First-principles data

PBE gives Cs2LaYZn2Te6 [C2/m, no. 12] (-1% uniaxial strain along [001]) a mean electron effective mass of 0.35 electron masses.
PBE gives PtAl<sub>3</sub> [P2/m] a formation energy of -0.38 eV per atom.
PBE predicts that MnFe<sub>4</sub>SiP<sub>2</sub> [I4/mcm] has a net magnetic moment of 1.03 μB per atom.
LDA predicts that Zn<sub>4</sub>GeSi<sub>3</sub>Sb<sub>8</sub> [P-4] has a formation energy of 0.05 eV per atom.